DFT results

the reaction Mo(NH)F2* → Mo(NH)F* + F* on Mo/N-terminated β-Mo2N(001) / rev-vdW-DF2 / Mo-F distance in the transition state (breaking bond): 3.38 Å / magnitude of the transition state's imaginary frequency (rigid slab): 64 cm-1 / net Bader charge on the adsorbate in the transition state: -1.34 e / zero-point correction to the forward barrier: -0.04 eV
the gas-phase ion-pair formation e⁻ + BMe → B⁺ + CH3⁻ + e⁻ / B2GP-PLYP-D3(BJ)//ωB97X-D3(BJ) (remark: not checked against measurements) / thermochemical threshold energy at 0 K: 12.35 eV
the reaction Al(N(CH3)2)(hfac)* → Al(N(CH3)2)* + hfac* on Al-terminated θ-CuAl2(001), hfac: hexafluoroacetylacetonate / harmonic transition-state theory on RPBE//rev-vdW-DF2 (remark: the barrier may be too low, as DFT didn't follow the whole path; the barrier may be far too high, as the path may not begin at the reactant's lowest pose) / log10 of the forward rate constant in s⁻¹ (200 °C): -1.6 / log10 of the forward rate constant in s⁻¹ (300 °C): 1.0 / log10 of the forward rate constant in s⁻¹ (400 °C): 2.7
Pca21-phase HfO2 doped with 3.12% Al and 3.12% Gd (cation-site basis) and containing 1.56% compensating O vacancies (O-site basis), stress-free, one quasi-random Hf30AlGdO63 cell, uniform polarization reversal with oxygen crossing the cation planes, through Pbcm / r2SCAN+rVV10 (remark: not checked against measurements) / switching barrier: 145.9 meV per formula unit / energy of the reversed state relative to the start, with the dopants left in place: -1.1 meV per formula unit / spontaneous polarization (half the charge switched along c): 70.3 μC/cm²
gas-phase DEA reaction CoOBr + e⁻ → CoBr⁻ + O / r2SCAN-D4//ωB97X-D3(BJ) (remark: not checked against measurements; a ground state's spin is unsure) / thermochemical threshold energy at 0 K: 3.14 eV
SiH(NMe2)3 adsorbed on bare α-quartz SiO2(0001), closed by siloxane bridges, coverage 0.70 per nm², intact / r2SCAN+rVV10 / net Bader charge on the adsorbate: 0.02 e / vacuum level shift on adsorption: 0.11 eV
wurtzite cadmium(II) selenide (P63mc), Mg_Cd, in the growth that favours it most, with chemical potentials relative to the elements of -1.49 eV for Mg and 0 eV for Cd / r2SCAN+rVV10 with HSE06 band edges (remark: not checked against measurements) / formation energy with Fermi level at valence band top (charge 0): 0.06 eV / formation energy with Fermi level in mid gap: 0.06 eV
Ni3Sn-type Mg0.75Cd0.25, r2SCAN structure / r2SCAN with spin–orbit coupling + Boltzmann transport with a constant relaxation time (remark: the same calculation in r2SCAN missed its lab check on Hall coefficients for a constant mean free path) / ordinary weak-field Hall coefficient at 295 K (negative if electron-like) (field along a): 1.93 ×10⁻¹⁰ m³/C / ordinary weak-field Hall coefficient at 295 K (negative if electron-like) (field along c): 1.16 ×10⁻¹⁰ m³/C / ordinary weak-field Hall coefficient at 295 K (negative if electron-like) (averaged over directions): 1.67 ×10⁻¹⁰ m³/C